Calculated properties

At the r2SCAN, from the optical spectrum level, ThTc₂Ru₂B₄ [P4₂] (wavelength: 633, thickness: 10) shows a plasma energy of the free electrons of 1.86 eV.
According to PBEsol, from the optical spectrum, PmPd6Bi [Fm-3m] (wavelength: 633, thickness: 10) has a plasma energy of the free electrons of 3.28 eV.